Co3Pt2NiSi3 (P3m1), In on the Si site (next to 7 Co and 1 Pt), 1 in 12 by HSE06 => N(E) within ~0.4 eV of EF 0.322 states/eV per atom
SrGeF, (11-20) film, about 8 Å thick (on the ordered crystal's own axes), with Pb for the outermost Ge by r2SCAN => IP 3.50 eV
Hf2TaS4Se2 (P3m1), neutral antisite Se on the Ta sublattice, 36-atom cell, from the pure elements by OFR2 (remark: doubtful: it includes the strain energy of another functional's geometry) => defect formation enthalpy ΔHf 3.26 eV
ZrNb3CN3 (P3m1), (11-20) face, 4.6 Å film by PET-OMat-S (machine-learned potential) => surface energy γ 2.33 J/m2
NaScAsPO7 (P1) by LDA (remark: doubtful: it includes the strain energy of another functional's geometry) => mixing energy relative to NaScAs2O7 and NaScP2O7 in the C2 structure 1.850 meV/atom
Hf2WTiC4 (R3m), (11-20) face, 7.9 Å film by r2SCAN => mean NN distance 2.122 Å, z_max − z_min of the slab's atomic positions 6.479 Å, separation of the closest pair of atoms 1.998 Å
RhCo2Pt (I-4m2), (1 0 0) face, 5.5 Å film by optB88-vdW (remark: doubtful) => spin polarization P close to the Fermi level -54.60 %
Y2Sc2CSn2 (I4/mmm), (0 0 1) face, 15.5 Å film by MACE-MPA-0 (machine-learned potential) => surface energy γ 0.69 J/m2